formula & system & functional & remark & result \\
\hline
lone Ga adatom on suspended monolayer graphene with a Stone-Wales defect & at the first-order saddle point of the penetration path & r2SCAN+rVV10 & - & distance of the atom from the monolayer mid-plane 1.57 Å; QTAIM charge of Ga 0.76 e; μ_Ga (Hirshfeld) 0.16 Bohr magnetons; net magnetic moment (spin) 1 Bohr magnetons; closest Ga–C distance 2.01 Å; sheet deformation energy 7.23 eV \\
one Ni atom on substrate-free graphene with a hexagonal six-atom vacancy whose 6 undercoordinated edge atoms are exchanged for O & at the first-order saddle point of the penetration path & r2SCAN+rVV10 & the saddle is unconfirmed & distance of the atom from the monolayer mid-plane 1.98 Å; QTAIM charge of Ni 0.20 e; μ_Ni (Hirshfeld) 1.98 Bohr magnetons; net magnetic moment (spin) 2 Bohr magnetons; closest Ni–O distance 2.12 Å; closest Ni–C distance 2.33 Å \\
single Ti adatom on suspended monolayer 1H (trigonal prismatic) MoS2 with one Mo site occupied by Re & at the first-order saddle point of the penetration path & r2SCAN+rVV10 & - & distance of the atom from the monolayer mid-plane 0.80 Å; QTAIM charge of Ti 1.54 e; μ_Ti (Hirshfeld) 0.12 Bohr magnetons; net magnetic moment (spin) 1 Bohr magnetons; closest Ti–S distance 2.23 Å; closest Ti–Re distance 2.37 Å \\
single Ga adatom on freestanding single-layer h-BN with an B-centred tetravacancy (central B and its three neighbours removed) & as adsorbed & r2SCAN+rVV10 & this method missed its lab check & distance of the atom from the monolayer mid-plane 1.76 Å \\
single Bi atom on freestanding monolayer h-BN with a divacancy & as adsorbed & r2SCAN+rVV10 & this method missed its lab check & distance of the atom from the monolayer mid-plane 1.38 Å \\
Pb adatom on free-standing 1H-MoS2 monolayer with a θ = 21.8° 5-7 tilt GB featuring S-S bonds & as adsorbed & r2SCAN+rVV10 & this method missed its lab check & distance of the atom from the monolayer mid-plane 3.39 Å \\
Mg adatom on freestanding h-BN (monolayer) with a four-atom pore, made by removing one N and its three neighbours, with each of the 6 rim atoms capped by a single H & at the first-order saddle point of the penetration path & r2SCAN+rVV10 & - & distance of the atom from the monolayer mid-plane 0.00 Å; QTAIM charge of Mg 0.51 e; μ_Mg (Hirshfeld) 0.00 Bohr magnetons; net magnetic moment (spin) 0 Bohr magnetons; closest Mg–N distance 2.23 Å; sheet deformation energy 0.91 eV \\
one Na atom on free-standing monolayer h-BN with a single B vacancy whose 3 rim atoms are replaced by O & where it lands & r2SCAN+rVV10 & this method missed its lab check & distance of the atom from the monolayer mid-plane 1.96 Å \\
Mo adatom on freestanding pristine 1H-WSe2 monolayer, biaxially stretched by 2% & at the first-order saddle point of the penetration path & r2SCAN+rVV10 & the top is a crossing of two electronic states & distance of the atom from the monolayer mid-plane 2.16 Å; QTAIM charge of Mo 0.67 e; μ_Mo (Hirshfeld) 2.29 Bohr magnetons; net magnetic moment (spin) 4 Bohr magnetons; closest Mo–Se distance 2.37 Å; closest Mo–W distance 2.44 Å \\
one Kr atom on free-standing monolayer h-BN with a six-atom hole (one ring) whose 6 rim atoms each carry one H & at its physisorption site & r2SCAN+rVV10 & - & guest–midplane distance 2.70 Å; in-plane offset d∥ relative to the defect center 0.09 Å; QTAIM charge of Kr 0.00 e; shortest distance between the guest Kr and the H atoms of the sheet 3.30 Å; largest shift in position of a sheet atom 0.21 Å; net spin moment 0.00 Bohr magnetons \\
one Nb atom on free-standing pristine monolayer InSe & at its deepest site & r2SCAN+rVV10 & a lower state that displaces an atom of the sheet isn't counted & distance of the atom from the monolayer mid-plane 0.00 Å; QTAIM charge of Nb 0.58 e; μ_Nb (Hirshfeld) 2.07 Bohr magnetons; net magnetic moment (spin) 3 Bohr magnetons; closest Nb–In distance 2.73 Å; closest Nb–Se distance 2.84 Å \\
one Sc atom on free-standing monolayer h-BN with a six-atom hole (one ring) whose 6 rim atoms each carry one H & at the first-order saddle point of the penetration path & r2SCAN+rVV10 & - & distance of the atom from the monolayer mid-plane 0.02 Å; QTAIM charge of Sc 1.10 e; μ_Sc (Hirshfeld) 0.67 Bohr magnetons; net magnetic moment (spin) 1 Bohr magnetons; closest Sc–H distance 1.93 Å; closest Sc–B distance 2.23 Å \\
Al adatom on suspended graphene with a double vacancy in which 4 of the edge carbons are substituted by O & at the first-order saddle point of the penetration path & r2SCAN+rVV10 & - & distance of the atom from the monolayer mid-plane 1.65 Å; QTAIM charge of Al 0.99 e; closest Al–O distance 1.86 Å; sheet deformation energy 1.79 eV \\
one Bi atom on free-standing pristine monolayer 1H-MoS2 & where it lands & r2SCAN+rVV10 & this method missed its lab check & distance of the atom from the monolayer mid-plane 4.50 Å \\
single cadmium atom on free-standing graphene with a divacancy whose 4 rim carbons each carry one H & at the first-order saddle point of the penetration path & r2SCAN+rVV10 & - & distance of the atom from the monolayer mid-plane 0.00 Å; QTAIM charge of Cd 0.87 e; μ_Cd (Hirshfeld) 0.00 Bohr magnetons; net magnetic moment (spin) 0 Bohr magnetons; closest Cd–C distance 2.11 Å; sheet deformation energy 4.89 eV \\
one Ta atom on free-standing pristine monolayer 1H-MoS2 & at the transition state for passing through & r2SCAN+rVV10 & - & distance of the atom from the monolayer mid-plane 0.09 Å; QTAIM charge of Ta 1.53 e; μ_Ta (Hirshfeld) 0.05 Bohr magnetons; net magnetic moment (spin) 1 Bohr magnetons; closest Ta–S distance 2.31 Å; closest Ta–Mo distance 2.46 Å \\
one Bi atom on substrate-free graphene with a complex of one C vacancy and 3 N substitutionals on its rim sites & at the first-order saddle point of the penetration path & r2SCAN+rVV10 & - & distance of the atom from the monolayer mid-plane 0.45 Å; QTAIM charge of Bi 1.30 e; μ_Bi (Hirshfeld) 0.00 Bohr magnetons; net magnetic moment (spin) 0 Bohr magnetons; closest Bi–C distance 2.07 Å; closest Bi–N distance 2.18 Å \\
one Ni atom on free-standing monolayer 1H-WS2 with a vacancy of one W and all its six S neighbours & where it lands & r2SCAN+rVV10 & this method missed its lab check & distance of the atom from the monolayer mid-plane 0.00 Å \\
one Ru atom on free-standing pristine monolayer 1H-MoS2, at 6% biaxial tension & at the transition state for passing through & r2SCAN+rVV10 & - & distance of the atom from the monolayer mid-plane 0.40 Å; QTAIM charge of Ru 0.34 e; μ_Ru (Hirshfeld) 0.17 Bohr magnetons; net magnetic moment (spin) 0 Bohr magnetons; closest Ru–S distance 2.30 Å; closest Ru–Mo distance 2.33 Å \\
one Na atom on free-standing monolayer 1H-MoS2 with O in place of both S atoms of one column & where it lands & r2SCAN+rVV10 & this method missed its lab check & distance of the atom from the monolayer mid-plane 3.18 Å \\
Li (single atom) / free-standing pristine 1L 1T-ZrS2 & as adsorbed & r2SCAN+rVV10 & this method missed its lab check & distance of the atom from the monolayer mid-plane 2.67 Å \\
one W atom on free-standing monolayer 1T-HfS2 with two S vacancies, one in each face and as close as they can be & at the transition state for passing through & r2SCAN+rVV10 & - & distance of the atom from the monolayer mid-plane 1.06 Å; QTAIM charge of W -0.37 e; closest W–S distance 2.48 Å; closest W–Hf distance 2.49 Å; sheet deformation energy 1.42 eV \\
one cesium atom on a free-standing graphene sheet with a 21.8° tilt boundary of 5- and 7-membered carbon rings & as adsorbed & r2SCAN+rVV10 & this method missed its lab check & distance of the atom from the monolayer mid-plane 2.87 Å \\
one Sb atom on free-standing monolayer 1H-WSe2 with two Se vacancies, one in each face and as close as they can be & where it lands & r2SCAN+rVV10 & this method missed its lab check & distance of the atom from the monolayer mid-plane 2.20 Å \\
one Nb atom on suspended single-layer 1H-WS2 with two adjacent S2 double vacancies, each an empty column & as adsorbed & r2SCAN+rVV10 & this method missed its lab check & distance of the atom from the monolayer mid-plane 1.74 Å \\
one Re atom on free-standing graphene with a trivacancy & where it lands & r2SCAN+rVV10 & this method missed its lab check & distance of the atom from the monolayer mid-plane 0.28 Å \\
one Ar atom on free-standing monolayer h-BN with a divacancy & at its physisorption site & r2SCAN+rVV10 & - & guest–midplane distance 3.12 Å; in-plane offset d∥ relative to the defect center 0.09 Å; QTAIM charge of Ar -0.01 e; shortest distance between the guest Ar and the B atoms of the sheet 3.58 Å; shortest distance between the guest Ar and the N atoms of the sheet 3.62 Å; largest shift in position of a sheet atom 0.04 Å \\
single Pt atom on freestanding 1H-phase NbS2 monolayer with two S vacancies on opposite faces at nearest sites & at the first-order saddle point of the penetration path & rev-vdW-DF2 & - & distance of the atom from the monolayer mid-plane 0.00 Å; QTAIM charge of Pt -0.88 e; μ_Pt (Hirshfeld) 0.00 Bohr magnetons; net magnetic moment (spin) 0 Bohr magnetons; closest Pt–Nb distance 2.43 Å; sheet deformation energy 1.05 eV \\
one Ne atom on free-standing monolayer h-BN with a four-atom hole (one N and its three neighbours) whose 6 rim atoms each carry one H & at the TS for diffusion through the layer & r2SCAN+rVV10 & - & guest–midplane distance 0.02 Å; in-plane offset d∥ relative to the defect center 0.13 Å; QTAIM charge of Ne -0.03 e; shortest distance between the guest Ne and the H atoms of the sheet 1.92 Å; shortest distance between the guest Ne and the N atoms of the sheet 2.64 Å; average in-plane displacement of the opening's nearest atoms away from the guest 0.06 Å \\
single Al atom on Se-deficient freestanding monolayer 1T-PtSe2, with a closest pair of Se atoms removed from the top and bottom surfaces & as adsorbed & r2SCAN+rVV10 & this method missed its lab check & distance of the atom from the monolayer mid-plane 0.70 Å \\
one magnesium atom on a free-standing graphene sheet with a double-vacancy defect & as adsorbed & r2SCAN+rVV10 & this method missed its lab check & distance of the atom from the monolayer mid-plane 1.55 Å \\
one Mo atom on free-standing pristine monolayer 1H-NbS2 & where it lands & rev-vdW-DF2 & the same calculation in r2SCAN+rVV10 missed its lab check & distance of the atom from the monolayer mid-plane 2.14 Å \\